First-principles data

We ran r2SCAN on cubic Zn3MgPo4 in No. 215 and found that its hole mass (harmonic mean over directions) is 0.086 m_e, its shear modulus (Hill average) is 16.68 GPa, its Young's modulus (Hill average) is 43.82 GPa, its elastic constant C11 is 53.69 GPa and its elastic constant C12 is 31.84 GPa.

We ran r2SCAN on LaIrPd in Imma (+4.5% biaxial strain in the (001) plane) and found that its longest distance from La to its first shell of neighbours is 3.459 Å and its strain normal to the (001) plane is -5.938 %.